Computed values

[r2SCAN molecular dynamics] aluminum (111) (clean starting surface, added chlorine coverage 10.9 nm⁻²), recoil ejection of AlCl from the surface, kick along the outward normal to the group fragment of 1 Al and 1 Cl as a whole with ligands that it shared with its neighbours, which has 7 Al-Al and 1 Cl-Al bonds to the surface and whose Al lies 5.66 Å below the highest atom, 0.83 nm² cell at 0 K, one trajectory after a recoil of 3.125 eV: magnetic moment within the fragment of 1 Al and 1 Cl's atomic spheres (at 192.46 fs) = 0.00 μB, magnetic moment within the fragment of 1 Al and 1 Cl's atomic spheres (at 254.79 fs) = 0.00 μB, magnetic moment within the fragment of 1 Al and 1 Cl's atomic spheres (at 317.13 fs) = 0.00 μB, magnetic moment within the fragment of 1 Al and 1 Cl's atomic spheres (at 367.77 fs) = 0.00 μB, magnetic moment within the fragment of 1 Al and 1 Cl's atomic spheres (at 418.42 fs) = 0.00 μB, magnetic moment within the fragment of 1 Al and 1 Cl's atomic spheres (at 472.96 fs) = 0.00 μB